Simulation summary

wurtzite AlN (space group P63mc), Be on Al's site, charge 0, spin 1/2, about C3v symmetry; PBEsol on HSE06 geometries; total net spin on aluminum atoms: 0.02 electrons; total net spin on beryllium atoms: 0.01 electrons; total net spin on nitrogen atoms: 0.97 electrons